Computed values

crystal & case & theory & remark & result \\
\hline
nitrogen dangling bond with three Ga neighbours plus an added H atom, near the interface of Si3N4 grown on the polar faces of GaN & 1.1 Å into the GaN from interface 2, the N face, (000-1), of GaN against Si3N4 & HSE06 & one site in one model; a lower structure may be missing; not checked against measurements & passivation reaction energy (negative if exothermic) exchanging atoms with H2 molecules (Fermi level at mid-gap of GaN) -2.43 eV \\
near-interface N_O plus H in an a-Al2O3/a-InGaZnO4 stack & 6.5 Å into the amorphous InGaZnO4 from interface 1 & HISS & one site in one model; includes a wider rearrangement of the stack; an unsure charge correction; its depth differs with its charge; the passivant doesn't stay bonded at the defect; not checked against measurements & passivation reaction energy (negative if exothermic) exchanging atoms with H2 molecules (Fermi level at mid-gap of amorphous InGaZnO4) -1.34 eV \\